We ran PET-MAD-S 1.6 (machine-learned potential) on Zn6InBi (R-3m, #166) and found that its energy of formation is 0.13 eV per atom.
When Ru3Ir (Pmm2, #25) (+1.5% biaxial strain in the (010) plane, other dimensions held) is calculated with LAK, the calculated band gap is 0.00 eV.
When FeCoB2 (Amm2) is calculated with PET-OMat-S (machine-learned potential) (remark: without LO-TO splitting), the top optical phonon is 697 cm⁻¹.
We ran RPBE on NaCl-type HfC (+2% biaxial strain in the (001) plane, other dimensions held) and found that its lowest optical phonon at the zone centre (negative if imaginary) is 365.6 cm⁻¹.